First-principles data

formula & space group & case & method & computed band gap [eV] & measured \\
\hline
Lu$_{2}$GeMoO$_{8}$ & I-4 & - & HSE03+SOC & 3.74 & - \\
cubic ZrO$_{2}$ & - & - & DD-RSH-CAM & 6.01 & band gap = 5.8 eV (cubic fluorite, indirect) \\
Ga2AlP2Sb & I-4m2 & - & HSE06 & 1.27 & - \\
ZrCo2P2 & P-3m1 & at 1.5 GPa & r2SCAN+rVV10 & 0.00 & - \\
ScAlN2 & P4/mmm & at 6 GPa & HSE06 & 1.76 & - \\
ordered Ta$_{0.25}$Nb$_{0.75}$Mo & Pmmm & +1.6% strain along the [010] axis, no transverse cell relaxation & HISS & 0.00 & - \\
Rh$_{4}$TiAl$_{5}$ & P4/mmm & - & revTPSS & 0.00 & - \\
TiVSi & P4/nmm & - & PBEsol & 0.00 & - \\
HfH$_{2}$Se$_{2}$ & C2/m & - & HSEsol & 1.20 & - \\
Ag$_{4}$AuSn & C2 & - & r2SCAN & 0.00 & - \\
Rb$_{4}$H$_{4}$TeS$_{3}$ & Cm & - & HSE06 & 2.17 & - \\
Mg$_{5}$Au & P4/mmm & using the Mg$_{5}$Ni cell parameters & r2SCAN & 0.00 & - \\
Sr$_{2}$TeBr$_{2}$ & R-3m & +2.25% strain along the [0001] axis, no transverse cell relaxation & rVV10 & 2.68 & - \\
tetragonal ordered In0.25Ga0.25Al0.5Sb & P-42m & - & HSE06 & 0.93 & - \\
alpha-GeTe & R3m & +1% uniaxial strain along [11-20] & HSE06 & 0.71 & unstrained GeTe (R3m): optical gap = 0.8 eV (crystalline, approximate absorption edge, probably Burstein-shifted above the true gap) \\
HfTi$_{2}$WN$_{4}$ & Pmm2 & - & HSEsol & 0.00 & - \\
Nb$_{2}$RuMo$_{2}$ & I4/mmm & - & HSE06 & 0.00 & - \\
TaNb3V4Al4 & Pmm2 & +1% biaxial strain in the (001) plane, other dimensions held & HSE06 & 0.00 & - \\
InGa$_{2}$AlAs$_{4}$ & Pmm2 & - & r2SCAN+D3(BJ)-ATM & 1.02 & - \\
Pd3Se2 & R32 & at 5 GPa & r2SCAN & 0.00 & - \\
TiGa2 & Cmmm & - & r2SCAN+D3(BJ) & 0.00 & - \\
EuOH & R-3m & ε$_{biax}$ = -1.5% in the (0001) plane & HSE06 & 2.48 & - \\
Co$_{4}$AlIn$_{2}$Ge & Pmmm & ε$_{biax}$ = +4.5% in the (001) plane & r2SCAN & 0.00 & - \\
AlBN$_{2}$ & Pmn2$_{1}$ & ε$_{biax}$ = -1.5% in the (001) plane & HSE06 & 5.77 & - \\